First-principles data

Pd5Sn (Cmmm) was studied in DFT-PBEsol, where its optical reflectance for 589 nm light equals 61.85 %, its refractive index n (λ = 589 nm) equals 2.385, its extinction coefficient at 589 nm equals 3.681 and its extinction coefficient at 193 nm equals 1.659.